DFT results

[DFT-r2SCAN] Fe₂Al (space group P3̄m1, trigonal): volumetric mass density = 6.23 g cm⁻³, E_compound − E_competing phases = -23 meV/atom, atomisation energy per atom = 4.53 eV/atom, electronic DOS g(EF) = 0.37 per eV per atom
[DFT-HSE06] Na₄Ba₃P₄ (space group Immm, orthorhombic): formation energy = -0.81 eV/atom